Sc₂Te₂S (C2/c); LAK (remark: doubtful: it includes the strain energy of another functional's geometry); energy of mixing from Sc2S3 and Sc2Te3 in the C2/c structure: 69.09 meV/atom